Simulation summary

rev-vdW-DF2 gives W2MoSi6(001) (Fmmm, No. 69) (6.8 Å slab) a density of electronic states g(E) within roughly 0.2 eV on either side of the Fermi level of 0.683 states/eV per atom.
PBE predicts that In2GaAsP2 (P4mm, No. 99) has a density of electronic states g(E) within roughly 0.4 eV on either side of the Fermi level of 0.377 states/eV per atom and a ΔH_mix relative to In3AsP2 (P4mm) and Ga3AsP2 (P4mm) of 41.16 meV per atom.
LDA gives a (001) surface slab of titanium monosilicide (TiSi) (thickness of about 10 Å, with substitution of the outermost Si by C) a density of electronic states g(E) within roughly 0.2 eV on either side of the Fermi level of 0.735 states/eV per atom.
r2SCAN+D3(BJ) gives a free-standing 2D crystal of PdPtSTe (R3m, No. 160) (2-layer stack) an energy of cleavage of 0.78 J/m².